First-principles data

1. amorphous-phase InGaZnO4, O atom (bonded to 2 In and 2 Zn; 3.43 Å from the defect) at interstitial H (charge -1; as H on metal; nearest metals Ga at 1.6 Å, Zn at 1.8 Å, Ga at 2.9 Å, In at 3.0 Å and Ga at 3.2 Å): DFT (r2SCAN) (remark: not checked against measurements; a learned potential made the glass; usually not the lowest form at this charge; without the cell's charged background, about 0.2 eV higher per unit of positive charge; with the core hole its sign may differ) O 1s binding energy shift in the initial-state approximation, relative to the O mean in the pristine film -0.23 eV, change in the atom's initial-state O 1s binding energy on introducing the defect 0.06 eV